1. monoclinic ZrO2 (space group P21/c), interstitial H next to interstitial O, charge 0, spin 1/2, about C1 symmetry, nucleus: Zr with 7 O at 2.04 to 2.30 Å, 2.22 Å from the atom with the most spin: r2SCAN on HSE06 geometries (remark: this charge is never the stable one) ⁹¹Zr quadrupole coupling constant CQ -35.0 MHz, spin-up minus spin-down electron count in the atom's Voronoi cell -0.011 electrons